| Compound | Symmetry | Case | Theory | Remark | Core-level Mg 2p binding-energy shift (relative to Mg on Zn's site at charge 0) [eV] | Initial-state part of the Mg 2p shift (relative to Mg on Zn's site at charge 0) [eV] | Final-state (screening) part of the Mg 2p shift (relative to Mg on Zn's site at charge 0) [eV] |
|---|---|---|---|---|---|---|---|
| IGZO | P2/m, monoclinic | Mg_Zn–V_Ga complex, Ga and Zn ordered in rows, charge -3, atom: Mg with 5 O at 1.96 to 2.06 Å, part of the defect | r²SCAN ΔSCF | such values missed their lab check, which had only other elements; the frozen core may make Mg's shifts 10 to 20% too large | -1.38 | -1.38 | 0.00 |